At the r2SCAN meta-GGA level, an O atom (bonded to 2 In and 1 Ga; 3.26 Å from the defect) at interstitial H (charge -1; as a hydroxyl; nearest metals In at 2.4 Å, Zn at 2.6 Å, In at 2.8 Å, In at 2.8 Å and In at 3.1 Å) in amorphous 4:1:1 indium-gallium-zinc oxide (remark: not checked against measurements; a learned potential made the glass; metals trap two of the electrons, and in HSE06 such forms are almost never as stable as charge +1; includes a lasting rearrangement of the glass; without the cell's charged background, about 0.2 eV higher per unit of positive charge; with the core hole its sign may differ) shows an initial-state oxygen 1s core-electron binding energy minus its mean value in the film without defects of -0.21 eV and an O 1s binding energy shift in the initial-state approximation, relative to the same atom without the defect of -0.27 eV.

At the r2SCAN+rVV10 level, the etch step Cl(g) → Cl (on the site's own Si), with the surface's Ge-Si (the named bond) parted (the first reaction of Cl• near the Si-Ge back bond of (*Ge)(*Si)SiCl2; once the site has reacted with 1 Cl2; Ge in place of one of the site's Si neighbours) on Si(100)-(2×1):Cl with one Cl on each dimer atom (1.18 nm² cell) (remark: not checked against measurements; includes the strain of a crowded layer; without the halogen atom's spin-orbit coupling) shows an initial-state adsorption energy E_ads (negative values indicate binding) of -0.44 eV.

At the r2SCAN meta-GGA level, an O atom (bonded to 3 Ga; 3.30 Å from the defect) at an O vacancy holding two H (charge +2; as one H on metal and a hydroxyl; the missing O was bonded to 3 Ga; nearest metals Ga at 1.6 Å, Ga at 2.0 Å, Ga at 2.3 Å, Zn at 3.1 Å and Ga at 3.2 Å) in amorphous Ga-Zn oxide (Ga:Zn = 2:1) (remark: such values missed their lab check; a learned potential made the glass) shows an electric quadrupole coupling constant C_Q of the O-17 nucleus of 4.50 MHz and an asymmetry ηQ of the quadrupole coupling tensor of 0.74.

At the r2SCAN+rVV10//rev-vdW-DF2 level, the reaction Mo((CH3)3CNH)((CH3)3CN)(NH2)* → Mo((CH3)3CN)2(NH2)* + H* on Mo/N-terminated β-Mo2N(001) (remark: this method puts whole depositions too far uphill; the program warned about an electronic state) shows a reaction energy with each species adsorbed separately of -0.23 eV.

At the rev-vdW-DF2 on r2SCAN+rVV10 geometries level, the reaction Ge-O + H2O → Ge-OH + H-O of one molecule with one Ge-O bond in a-GeO2 (at one 1.75 Å bond picked as typical, with the attacked Ge bonded to 4 O, and the leaving O to 2 Ge at an angle of 132° to the bond) (remark: barely checked against measurements; a learned potential made the glass; other bonds change too; probably about 0.2 eV too low, to judge by coupled cluster on molecules; the attacked bond doesn't fully break) shows an activation energy relative to the molecule's lowest-energy state next to the bond of 1.26 eV.

At the scalar-relativistic MP2 level, an isolated neutral Co–Ir atom pair (lowest electronic state found, relative to the separate atoms) (remark: not checked against measurements; lacks spin-orbit coupling, which matters here; less sure, as one determinant describes the pair poorly; far from CCSD(T), as second order isn't enough) shows a V(r = 1.5 Å) of 6.692 eV and a V(r = 1.6 Å) of 2.427 eV.

At the r2SCAN+rVV10 level, a (110)-oriented SrTiO3/BaTiO3 perovskite superlattice (2 and 2 cation planes in turn, stress-free, space group Pc) (remark: not checked against measurements) shows an O character of the VBM of 0.99, a normalized projection of the CBM onto Ti atoms of 0.92 and a normalized projection of the CBM onto O atoms of 0.06.

According to PBEsol on HSE06 geometries, the Fe-H pair (Fe_Ga–H_i) in alpha-gallium(III) nitride (charge 0, spin 2, about Cs symmetry, nucleus: Ga with 4 N at 1.92 to 1.96 Å, 3.4 Å from the atom with the most spin) (remark: the isotropic part lacks core polarization) has an isotropic hf interaction constant a of ⁶⁹Ga of 14.3 MHz and a ⁶⁹Ga anisotropic hyperfine parameter b (A∥ = a + 2b) of 1.52 MHz.